CGeSi₆Sn₄ (No. 6) (1 + 1 superlattice) was studied in WC, where its density of states within about 0.4 eV of the Fermi level equals 0.205 states/eV per atom.
Within PW91, A15 GaNb₃ is found to have a density of states within about 0.4 eV of the Fermi level of 1.306 states/eV per atom.
Within PBE, BiLa₂ (No. 139) is found to have a density of states within about 0.4 eV of the Fermi level of 1.155 states/eV per atom.
Within optB88-vdW, NbMo3 (P4/mmm) is found to have a density of states within about 0.4 eV of the Fermi level of 0.584 states/eV per atom, a shear modulus (Hill average) of 102.6 GPa, a Young's modulus (Hill average) of 268.9 GPa, an elastic constant C11 of 425.3 GPa, an elastic constant C12 of 144.7 GPa and an elastic constant C13 of 142.8 GPa.